Computed values

Within r2SCAN, In2Ga5PSb6 (space group R3m) is found to have a V/N of 29.4 A^3/atom. TaW4MoN6 (space group P-6m2) was studied in MACE-MPA-0 (machine-learned potential), where its V/N equals 10.1 A^3/atom. Ir4MgZnHf2 (space group I4/mmm) was studied in PBEsol, where its V/N equals 15.4 A^3/atom. Within r2SCAN, Ba2CaRuO6 (space group I4/m) (remark: not the ground state) is found to have a V/N of 14.6 A^3/atom.